DFT results

PbBF5 in Pmn21
functional: DFT (PBEsol)
mean electron effective mass: 1.58 m_e

Ti3MoN4 in R-3m, +2% isotropic strain within the (0001) plane
functional: GFN1-xTB (tight binding)
energy relative to the unstrained cell: 7.277 meV/atom
mean in-plane stress, positive in tension: 4.638 GPa

Ba2SrI6 in P-62m, uniaxial strain ∥ [11-20]: +0.8%
functional: HSE06 hybrid DFT
calculated smallest direct gap: 3.791 eV
energy relative to the unstrained cell: 0.194 meV/atom
uniaxial stress, positive in tension: 0.176 GPa

TiCo in Pm-3m
functional: DFT (PBEsol)
volume: 12.6 Å³/atom

LiSr2CuO4 in P4/mmm
functional: B3PW91
calculated band gap: 2.05 eV

NiCo4Ge2 in R-3m, -0.75% biaxial strain in the (0001) plane
functional: BEEF-vdW
net magnetic moment: 0.29 μB/atom

BiHfZr2N4 in P2/m
functional: vdW-DF3-opt1
formation energy: -1.16 eV/atom

Pt4Au2Ag3 in C2/m
functional: EAM (force field)
remark: without LO-TO splitting
highest zone-center phonon frequency: 185 cm-1

MnFeIr2Co2In2 in P-4m2, P-4m2 ordered phase, 67% dissimilar pairs
functional: DFT (PBEsol)
volume: 14.1 Å³/atom

B2ClBr5 in Pm
functional: GW (G0W0@r²SCAN)
calculated band gap: 6.98 eV

Sr2FeTaO6 in P4/mmm
functional: mBEEF
density of states within about 0.2 eV of the Fermi level: 0.146 states/eV per atom
spin polarisation near the Fermi level: -69.89 %

Ru2CoPt4Cu in P4/mmm
functional: DFT (PBEsol)
elastic constant C11: 375.3 GPa
elastic constant C12: 234.3 GPa
elastic constant C13: 202.4 GPa
elastic constant C33: 382.2 GPa
elastic constant C44: 137.8 GPa
Poisson's ratio (Hill average): 0.308